| crystal | symmetry | functional | energy above competing phases [meV/atom] | states at Fermi level [per eV per atom] |
|---|---|---|---|---|
| molybdenum tetraboride | P6<sub>3</sub>/mmc, #194 | r2SCAN+rVV10 | 6 | 0.12 |